Computed values

Compound & Space group & Case & Theory & Remark & Result \\
\hline
Si (elemental silicon) & - & Ga$_\text{Si}$-Bi$_\text{Si}$, charge state 0 & r²SCAN & such values missed their lab check; one k-point can split like atoms by about 0.3 eV; the frozen core may make Si's shifts 10 to 20% too large & initial-state chemical shift of the Si 2p binding energy with respect to the defect-free host, averaged over 3 atoms located 2.9 Å from the center of the defect -0.34 eV; initial-state chemical shift of the Si 2p binding energy with respect to the defect-free host, averaged over 3 atoms located 3.3 Å from the center of the defect 0.21 eV; initial-state chemical shift of the Si 2p binding energy with respect to the defect-free host, averaged over 5 atoms located 4.0 Å from the center of the defect -0.03 eV; initial-state chemical shift of the Si 2p binding energy with respect to the defect-free host, averaged over 3 atoms located 4.7 Å from the center of the defect -0.10 eV \\
reaction Ru(CH3NC(CH2)NCH3)(Me-amd)* → Ru(Me-amd)* + CH3NC(CH2)NCH3* on Ru(10-11) & - & Me-amd: N,N'-dimethylacetamidinate & harmonic transition-state theory on optB88-vdW//rev-vdW-DF2 & the same calculation in rev-vdW-DF2 missed its lab check on barriers; no saddle was found on the path & log10 k$_f$(200 °C) in s⁻¹ -4.7; log10 k$_f$(300 °C) in s⁻¹ -1.3; log10 k$_f$(400 °C) in s⁻¹ 1.2; 300 °C reverse rate constant per site at unit coverages, log10(k/s⁻¹) 0.4 \\
SrZrO$_3$ perovskite & - & equilibrium Pnma lattice, pseudocubic axes a, b, c from shortest to longest & GGA-PBEsol & the same calculation in r2SCAN+rVV10 missed its lab check & soft TO mode frequency for E ∥ a 112 cm-1; soft TO mode frequency for E ∥ b 142 cm-1; soft-mode wavenumber along c 142 cm-1; soft-mode fraction of the ionic dielectric tensor component ε$_{ion}$,aa 0.32; relative contribution of the soft mode to the lattice dielectric constant along b 0.14; soft-mode share of the c-axis lattice permittivity 0.14 \\
aqueous conversion of [Cu(SO4)2(H2O)4]²⁻ (octahedral, doublet, ligand bound by 2 sulfuryl O) to [Cu(SO4)2(H2O)2]²⁻ (square pyramidal, doublet, ligand bound by 3 sulfuryl O) & - & balanced by liquid water; ligand, in any protonation state: sulfate & ωB97M-V/SMD//B3LYP-D4 with no outer waters & not checked against measurements & standard Gibbs free energy change at 25 °C -7.3 kJ mol⁻¹ \\
gas-phase formation of the bare Ga⁺ ion via e⁻ + Ga(OSiH$_3$) → Ga⁺ + SiH$_3$O + 2e⁻ & - & - & ωB97M-V//ωB97X-D3(BJ) & not checked against measurements & thermochemical onset at 0 K 10.90 eV \\
gas-phase reaction Cu(acac)2 → Cu(acac) + acac & - & acac: acetylacetonate & a collision-limit estimate on ωB97M-V//PBE0-D3(BJ) with Lindemann falloff & not checked against measurements & upper bound on the rate constant as log10(k/s⁻¹), 300 °C, 100 Pa N$_2$ -6.1 \\
gas-phase reaction TaF4(NiPr2) → TaF4 + NiPr2 & - & - & a collision-limit estimate on CCSD(T)//PBE0-D3(BJ) & not checked against measurements & upper bound on log10(k∞/s⁻¹) at 200 °C -20.7; upper bound on log10(k∞/s⁻¹) at 300 °C -13.6; upper bound on log10(k∞/s⁻¹) at 400 °C -8.6 \\
amorphous In-Ga oxide (In:Ga = 1:2) & - & H atom (neighbours Ga at 1.72 Å (which has 4 O), Ga at 1.85 Å (4 O); nearest O at 2.32 and 2.40 Å) at an O vacancy holding two H (charge +2; as one H on metal and a hydroxyl; the missing O was bonded to 4 Ga; nearest metals Ga at 1.8 Å, Ga at 2.0 Å, Ga at 2.2 Å, Ga at 2.2 Å and Ga at 3.3 Å) & HSE06 on r²SCAN geometries & such values missed their lab check, which had only other elements; a learned potential made the glass & ²H QCC (C_Q) -0.040 MHz; asymmetry η$_Q$ of the quadrupole coupling tensor 0.59 \\
monoclinic HfO2(010) between TiN(001) electrodes & - & O atom (bonded to 3 Hf at 2.12 to 2.18 Å and 1 Ti at 2.25 Å; 5.1 Å from the defect's centre; 2.2 Å into the monoclinic HfO2(010) from the electrode's outer plane) at an O vacancy (4.2 Å into the monoclinic HfO2(010) from the electrode's outer plane) in a stack & r²SCAN ΔSCF & atoms' shifts narrowly missed their lab check; one small model of the interface; the stack has a lower, rebuilt form; atoms move off their sites; the shift's zero is unsure by a few tenths of an eV & O 1s binding energy shift referenced to the average in defect-free monoclinic HfO$_2$(010) at 3–5.5 Å from the metal 0.39 eV \\
hydrogen-passivated (2×1) reconstruction of the germanium (001) surface, outside the reaction site & - & reaction GeH3* + H* → GeH2* + H2(g) (elimination from an adsorbed fragment; the group's H leaves with the other site's H) at the two atoms of one dimer (Ge-GeH3 and Ge-H), 2.56 nm² surface cell & RPBE//r²SCAN+rVV10 & not checked against measurements & reaction energy to separated products at the most favorable site found 0.92 eV \\
amorphous Al2O3 with 7.2 OH per nm² & - & reaction O-[C2H6ClSi]* + MoO2Cl2 → O-MoO2Cl* + [C2H6ClSi]Cl at a full inhibitor layer of dichlorodimethylsilane (bound by SiMe2Cl2 + H* → SiC2H6Cl* + HCl; 3.6 per nm²), 1.11 nm² cell, gas at 10 Pa & transition-state theory on HSE06-D3(BJ)//r²SCAN+rVV10 & not checked against measurements; one patch of a glass that a learned potential made; the slab has a lower form; with estimated vibrations & log10 of the net rate per site in s⁻¹ at 250 °C, ignoring competing reactions -15.9; log10 of the net rate per site in s⁻¹ at 400 °C, ignoring competing reactions -12.4; log10 of the net rate per site in s⁻¹ at 550 °C, ignoring competing reactions -10.1 \\
gas-phase reaction Pt(CH3)3Cp → Pt(CH3)3 + Cp & - & - & a collision-limit estimate on PBE0-D3(BJ) with Lindemann falloff & not checked against measurements & upper bound on the rate constant as log10(k/s⁻¹), 300 °C, 100 Pa N$_2$ -6.4 \\
ZnO (zinc monoxide) & - & V$_\text{O}$-V$_\text{O}$, N↑ − N↓ equivalent to 1 μB at q = +3 and 0 μB at q = +2 & HISS & one charge is never the lowest (negative U); the pair isn't bound at some charges; such values missed their lab check & Franck–Condon relaxation energy in charge state +3 after a vertical transition from charge state +2 1.22 eV; electron–phonon coupling strength (Huang–Rhys factor) in charge state +3, from the geometry of charge state +2 77; effective mode energy in charge state +3, one-dimensional +3/+2 configuration coordinate 14 meV; Franck–Condon relaxation energy in charge state +2 after a vertical transition from charge state +3 1.19 eV; electron–phonon coupling strength (Huang–Rhys factor) in charge state +2, from the geometry of charge state +3 55; effective mode energy in charge state +2, one-dimensional +3/+2 configuration coordinate 19 meV \\
Nb (columbium) & #229 & isolated [110] nanowire with a diameter of 0.45 nm, made, 4-atom repeat unit & r²SCAN & not checked against measurements; magnetic here, unlike the bulk, perhaps spuriously & per-atom excess energy E$_{exc}$ vs. bulk (0 K) 2.583 eV atom⁻¹; (E − E$_{bulk}$)/A at 0 K (A the nominal surface area) 2.52 J/m^2 \\
pristine NiSi(010) in the Pnma setting with b as the smallest lattice parameter & - & C atom (bonded to 3 H and Si) of intact adsorbed SiMeCl3, θ = 0.89 nm⁻² & r²SCAN ΔSCF on r²SCAN+rVV10 geometries & not checked against measurements; the thin slab distorts; the surface is metastable, as it has a lower form; at best metastable, as a reacted form is lower & core-level C 1s binding-energy shift (relative to C bonded to 3 H and Si in gaseous SiMeCl3, after adding the adsorbate-free surface's work function) -1.78 eV; initial-state part of the C 1s shift (relative to C bonded to 3 H and Si in gaseous SiMeCl3, after adding the adsorbate-free surface's work function) 0.10 eV; final-state (screening) part of the C 1s shift (relative to C bonded to 3 H and Si in gaseous SiMeCl3, after adding the adsorbate-free surface's work function) -1.88 eV \\
gaseous W(PF3)3 & - & - & ωB97M-V//PBE0-D3(BJ) & - & electronic ground-state spin multiplicity 1 \\
bare W(110) surface & - & reaction RuCp2 → C10H9Ru* + H* (by C-H scission; RuCp2 = bis(cyclopentadienyl)ruthenium), 1.13 nm² slab cell, gas phase at 10 Pa & transition-state theory on r²SCAN+rVV10 & this method missed its lab check on sticking probabilities; crowded by its periodic images; the adsorbed molecule has a nearly broken bond; with estimated vibrations & log10 of the net rate per site in s⁻¹ at 150 °C, ignoring competing reactions 4.2; log10 of the net rate per site in s⁻¹ at 250 °C, ignoring competing reactions 4.2; log10 of the net rate per site in s⁻¹ at 350 °C, ignoring competing reactions 4.1; log10 of the net rate per site in s⁻¹ at 450 °C, ignoring competing reactions 4.1 \\
pristine Co(0001) & - & surface Co atom (bonded to H and 9 Co, and to Si of the adsorbate; 0.1 Å above the adsorbate-free surface's top heavy atom; one of 2 alike) beside reacted SiH2Cl2 (split into Cl2Si (on Co) and 2 × H (on Co)), θ = 1.19 nm⁻² & PBEsol ΔSCF on r²SCAN+rVV10 geometries & its lab check passed, but had no case like this; its calibration, in a metal, may not carry over; other products may be lower; about the mean of a spin-split line & BE(Co 2p3/2) relative to the Fermi edge with single-line experimental calibration 778.36 eV \\
(110)-oriented ZnF$_2$ surface & - & reaction ZnBr2* → Zn vacancy + ZnBr2(g) at a top Zn atom (originally bonded to 5 F), 1.65 nm² surface cell & HSE06-D3(BJ)//r²SCAN+rVV10 & not checked against measurements & E$_{des}$(etch product) 2.75 eV \\
Σ33 (118)/[1$\bar{1}$0] symmetric tilt boundary of bcc-Mo & - & - & r²SCAN & not checked against measurements & separation work 4.89 J/m^2 \\
adsorbed NF$_3$ on hydroxylated anatase-TiO$_2$(001), 4.7 terminal OH/nm² & - & coverage 0.78 × 10¹⁴ cm⁻², molecular state & ωB97M-V//r²SCAN+rVV10 & not checked against measurements; the real surface's reconstruction is left out; at best metastable, as a reacted form is lower in r2SCAN+rVV10 & adsorption energy E$_{ads}$ (negative = exothermic) -0.26 eV \\
pair of neutral Hg and Bi atoms in vacuum & - & collision: head-on, energy: CM frame, electronic state: lowest found & scalar-relativistic MP2 & not checked against measurements; lacks spin-orbit coupling, which matters here & classical turning point at 1 eV 2.452 Å; classical turning point at 3 eV 2.154 Å; classical turning point at 10 eV 1.877 Å; classical turning point at 30 eV 1.620 Å; classical turning point at 100 eV 1.338 Å \\
one Ti atom filling a single Pt vacancy 1.0 Å beneath the Si-terminated (011) facet of PtSi & - & b < a < c setting & rev-vdW-DF2 & this method missed its lab check on pure metals & substitution energy of Ti for Pt relative to bulk Ti and bulk Pt 0.55 eV; energy of the impurity at this site relative to the same kind of site 4.0 Å deep (negative means more stable here) 0.31 eV \\
B in place of one Cu atom in the top plane of the Cu(110) surface & - & - & RPBE on rescaled rev-vdW-DF2 geometries & the same calculation in rev-vdW-DF2 missed its lab check on pure metals; reference state: a whole plane shifted sideways, so it may depend on the slab's size & energy of the impurity at this site relative to the same kind of site 3.7 Å deep (negative means more stable here) -0.71 eV \\